We ran HSE on interstitial H near the interface of orthorhombic Hf0.5Zr0.5O2(100) on amorphous Al2O3 (0.9 Å into the orthorhombic Hf0.5Zr0.5O2 from interface 2, bonded to 1 O at charge +1, bonded to 1 Al + 1 Hf + 1 Zr at charge -1) (remark: one site in one model) and found that its net spin moment, q = +1 is 0.00 μ_B, its nearest-neighbour distance of the H atom (H–O), q = +1 is 0.963 Å and its atomic charge of H in the intrinsic atomic orbital basis, charge state +1 is 0.35 e.